| Formula | Symmetry | Case | Functional | Remark | Result | experiment |
|---|---|---|---|---|---|---|
| YGaH6 | R-3m | - | DFT-HSE06 | - | ΔH$_f$ -0.02 eV per atom | - |
| Sc$_2$Se$_3$ | Pnma, No. 62 | +4.5% biaxial strain in the (001) plane | DFT-HSE06 | - | minimum optical phonon frequency ω$_{min}$ at the Γ point (imaginary modes negative) 41.36 cm⁻¹ | - |
| Au2SnS3 | Cc | - | DFT-HSE06 | - | ΔH$_f$ -0.14 eV per atom | - |
| YScIn$_2$N$_4$ | P4mm, No. 99 | -3% uniaxial strain along [001], other dimensions held | DFT-r2SCAN | - | energy difference ΔE with respect to the unstrained lattice 13.24 meV/atom; uniaxial normal stress (compression negative) -11.26 GPa | - |
| Zn$_2$HgPI$_3$ | Pm, No. 6 | - | DFT-PBEsol | - | minimum optical phonon frequency ω$_{min}$ at the Γ point (imaginary modes negative) 25.98 cm⁻¹; ⟨ε$_∞$⟩ 6.358; direction-averaged n(0) 2.522 | - |
| BeSeO$_4$ | I$\bar{4}$, No. 82 | - | MACE-MPA-0 (machine-learned potential) | - | ΔH$_f$ -1.48 eV per atom | BeSeO4 (phase not stated): formation enthalpy = -890.36 kJ/mol (298.15 K) |
| NiCoS$_2$ | P$\bar{4}$m2, No. 115 | - | mBEEF | - | total magnetic moment per atom 0.06 Bohr magnetons per atom | - |
| VHfTaC3 | Imm2 | - | DFT-HSE06 | - | ΔH$_f$ -0.71 eV per atom | - |
| IrC | P6$_3$/mmc, No. 194 | on the lattice of IrB | DFT-PBEsol | - | minimum optical phonon frequency ω$_{min}$ at the Γ point (imaginary modes negative) -856.5 cm⁻¹ | - |
| Cd$_2$Al$_2$Se$_5$ | P$\bar{3}$m1, No. 164 | on the lattice of Mg2Al2Se5 | SevenNet-l3i5+D3(BJ) (machine-learned potential) | without LO-TO splitting | maximum zone-center phonon frequency (no LO-TO splitting) 475 cm⁻¹ | - |
| CaMgS$_2$ | P4/mmm, No. 123 | - | DFT-HSE06 | - | V/N 20.5 Å³ per atom | - |
| ordered Sn$_{0.5}$Si$_{0.5}$Se$_2$ | I$\bar{4}$, No. 82 | - | DD-r2SCANH | - | calculated minimum direct band gap 3.008 eV | - |
| ordered Mg$_{0.4}$Cd$_{0.6}$S | R3m, No. 160 | -0.75% biaxial strain in the (0001) plane | MN15 | - | calculated band gap E$_g$ 4.03 eV | - |
| HfTiGe | I4/mmm, No. 139 | - | DFT-PBEsol | - | V/N 17.2 Å³ per atom | - |
| RbScTe$_2$ | R$\bar{3}$m, No. 166 | - | DFT-HSE06 | - | V/N 34.2 Å³ per atom | - |
| CaB$_2$SiO$_6$ | R$\bar{3}$, No. 148 | +2% biaxial strain in the (11-20) plane, other dimensions held | DFT-HSE06 | - | calculated band gap E$_g$ 7.74 eV | - |